Simulation summary

Within r2SCAN+rVV10, an F atom (in F3S, which has no bond to the surface; bonded to S; F-S 1.68 Å) of reacted SF6 (split into F3S (with no bond to the surface) and 3 × F (on Al)) on uncovered (111) face of aluminum (0.91 nm⁻² coverage) (remark: other products may be lower) is found to have a vertical offset Δz from the highest non-H atom of the pre-adsorption surface of 4.6 Å.